Ag$_2$ZnGeSe$_4$ in #82
functional: r²SCAN
number of 4p electrons per germanium atom in filled states: 2.2
number of 4p electrons per selenium atom in filled states: 4.8
selenium 4p band centre (filled states only, valence band top at zero): -2.92 eV

Tl$_2$PbCeSe$_4$ in #10
functional: r²SCAN+rVV10
m$_e$* along b: 6.6 m₀
electron effective mass along [101]: 27 m₀

Sc$_2$RhPuO$_8$ in #65
functional: r²SCAN+U
volume: 12 Å³ per atom

Y6BiAs2Se3 in C2/m
functional: r²SCAN+rVV10
shear modulus: 49.0 GPa
Young's modulus: 122 GPa
Poisson's ratio: 0.24
mass density: 6.20 g/cc
bulk modulus B: 77.8 GPa
universal anisotropy index A^U: 0.93

BaAg2SnSe3S in P1
functional: r²SCAN+rVV10
number of 4d electrons per silver atom in filled states: 9.8
silver 4d band centre (filled states only, valence band top at zero): -4.31 eV
number of 5p electrons per barium atom in filled states: 6.0
barium 5p band centre (filled states only, valence band top at zero): -13.73 eV
number of 5s electrons per tin atom in filled states: 1.2
tin 5s band centre (filled states only, valence band top at zero): -9.32 eV

Y2Pd2O5 in P42/m
functional: r²SCAN
electron effective mass: 1.70 m₀

HfZrB$_3$ in #63
functional: r²SCAN
electronic density of states at the Fermi level N(E$_F$): 0.23 per eV per atom

CaPdAu$_5$ in #119
functional: r²SCAN
bare conduction-electron plasma energy E$_p$: 4.96 eV
smallest principal Drude plasma energy ħω_p: 3.89 eV
plasmonic figure of merit −ε′/ε″ at 633 nm: 0.50
percentage of solar radiation absorbed by an opaque slab: 36 %
visible light transmittance of a 10 nm film: 28 %
energy width ΔE of the hyperbolic window: 0.00 eV

NiGaCrO$_4$ in #91
functional: r²SCAN+U
in-plane (ab) electron effective mass: 0.99 m₀
effective mass of electrons along the crystallographic c axis: 1.3 m₀

Y3Mg3Zn8 in Immm
functional: r²SCAN
spectral reflectance R(λ) at 450 nm: 51 %
spectral reflectance R(λ) at 550 nm: 59 %
spectral reflectance R(λ) at 633 nm: 65 %
spectral reflectance R(λ) at 650 nm: 67 %

BaZrN$_2$ in #129
functional: r²SCAN
avg. Bader charge (Ba): 1.39 e
avg. Bader charge (Zr): 2.21 e
avg. Bader charge (N): -1.80 e

Fe$_3$CuSb$_8$ in #10
functional: r²SCAN
number of 5p electrons per antimony atom in filled states: 3.4
DOS-weighted average of E − E$_F$ over occupied Sb 5p states: -3.28 eV